Within LDA, Sc2InGaO6 [P-3m1] is found to have a formation energy from the elements of -2.84 eV atom⁻¹.

Within LDA, NiSnTa2O8 [C2/m] is found to have a formation energy from the elements of -2.30 eV atom⁻¹.